Calculated properties

compound, space group, case, functional, remark, result, experiment
rhombohedral antimony tribromide, "R3̄, rhombohedral", "free-standing 2D crystal, 3 layers", PBE+D3(BJ), -, cleavage energy 0.19 J/m2, -
InGa3As2Sb2, P3m1, -, PET-MAD-S 1.6 (machine-learned potential), -, volume 27.3 Å³/atom, -
(112̄0)-oriented hexagonal titanium dioxide surface, "P6₂22, hexagonal", 6.7 Å film, PBE, doubtful: it includes the strain energy of another functional's geometry, surface energy 0.61 J/m2, "TiO2 (rutile, P42/mnm): mean surface energy = 2.2 J/m² (surface enthalpy)"
orthorhombic potassium barium silicide K₂BaSi₄, "Ima2, orthorhombic", "V_{K}⁰ defect (10-fold site), 28-atom cell", PBE, -, mean outward shift of the defect site's first shell of neighbours -0.063 Å; largest shift of a host atom 1.565 Å, -
CsGaS₂-mC16, "C2/c, monoclinic", -, SevenNet-l3i5 (machine-learned potential), -, bulk modulus 12 GPa, -
In6PAs5, P3m1, "neutral In vacancy (site 1 of 6), 36-atom cell", LDA, -, net spin moment of the cell 0.923 μB; largest spin moment on one atom 0.227 μB, -
trigonal scandium gallium aluminum nitride Sc₂GaAlN₄, "P3m1, trigonal", "Nᵢ⁰ defect, 32-atom cell, from the pure elements", PBE, doubtful: it includes the strain energy of another functional's geometry, formation energy 2.91 eV, -
Ba2SrPbF4Cl2I2, Pm, -, PBEsol, -, volume 24.4 Å³/atom, -
CuAu-ordered GaSb₀.₅As₀.₅, -, -, PBE, -, volume 26.8 Å³/atom, -
tetragonal NbBi intermetallic, "I4₁md, tetragonal", "(1 1 0)-oriented surface, 5.5 Å film", AM05, doubtful: it includes the strain energy of another functional's geometry, surface energy 0.43 J/m2, -
orthorhombic ordered Ta₀.₅Nb₀.₅P, "Imm2, orthorhombic", "V_{Nb}⁰ defect, 32-atom cell", PBEsol, -, density of states within about 0.4 eV of the Fermi level 0.453 states/eV per atom, -
MgZnO2, Pmn21, "neutral Mg vacancy, 32-atom cell", LDA, -, net spin moment of the cell 1.999 μB; largest spin moment on one atom 0.280 μB, -
triclinic ordered Sn₀.₀₆₂₅Ge₀.₁₈₇₅Si₀.₇₅, "P1, triclinic", -, PBEsol, -, lattice constant a 3.921 Å; lattice constant b 8.755 Å; lattice constant c 10.37 Å, -
(1 0 0)-oriented tetragonal CdZn₂S₂Se surface, "I4̄m2, tetragonal", 4.0 Å film, PBEsol+D3(BJ), -, ionization energy 5.82 eV, -
tetragonal nickel aluminum oxide Ni₂AlO₄, "I4₁/amd, tetragonal", "Co_{Ni} defect, 1 in 8", PBE, not the ground state, net spin moment of the cell 1.307 μB; largest spin moment on one atom 1.375 μB, -
monoclinic NbW₃Se₂S₂Te₄, "Pm, monoclinic", -, r2SCAN+rVV10, doubtful: it includes the strain energy of another functional's geometry, energy of mixing from NbW3Se4Te4 and NbW3S4Te4 in the Pm structure 0.516 meV/atom, -